Simulation summary

Li2TeO3 [Cc], -1% biaxial strain in the (100) plane by PBE (remark: doubtful) → orientationally averaged effective hole mass (harmonic average) 1.918 m₀